Within r2SCAN on HSE06 geometries, Ni on Ti's site in anatase TiO2 [I41/amd] (charge +1, spin 1/2, about Cs symmetry, nucleus: Ti with 6 O at 1.81 to 2.17 Å, 2.17 Å from the atom with the most spin) (remark: not checked against measurements; a lower, rearranged state exists) is found to have a ⁴⁷Ti quadrupolar coupling constant of 30.8 MHz.
Substitutional Pt on the Ti site (Pt_Ti) in antiferrodistortive O3SrTi (charge +1, spin 1/2, about C1 symmetry, nucleus: Ti with 6 O at 1.84 to 2.07 Å, 3.98 Å from the atom with the most spin) was studied in DD-PBE0 on HSE06 geometries (remark: not checked against measurements; some of the distortion may be the host's own), where its ⁴⁷Ti quadrupolar coupling constant equals 7.97 MHz.